At the WC level, cubic Pd (Fm-3m) shows a mean density of states in a window of roughly ±0.2 eV centred on E_F of 2.137 states/eV per atom and a mean Fermi speed of 2.942 10⁵ m/s.